## Y4CS3 in I4/mmm, P substituting for S (site 1 of 2), 1 in 12
DFT-PBEsol results
substitution energy E_sub: 1.1 eV

## Ti2Ir2Co2ZnGa in P-4m2, Al replacing Zn, site fraction 1/4
MACE-MPA-0 (machine-learned potential) results
substitution energy E_sub: -1.1 eV

## strontium manganese antimonide (SrMn2Sb2) in P-3m1, Te replacing Sb, site fraction 1/12
PET-OMat-S (machine-learned potential) results
substitution energy E_sub: -0.6 eV

## lithium scandium ruthenium oxide (LiSc2RuO6) in P21/c, Ti replacing Sc, site fraction 1/8
DFT-PBEsol results
remark: not the ground state
substitution energy E_sub: 0.6 eV